Calculated properties

Compound & Symmetry & Theory & Modulus of rigidity (G) [GPa] & Young's modulus [GPa] \\
\hline
hexagonal intermetallic SrPd₅ & P6/mmm & DFT (LDA) & 61 & 161 \\
orthorhombic Zr₃AlN (zirconium aluminum nitride) & Cmcm & DFT-r2SCAN & 98 & 240 \\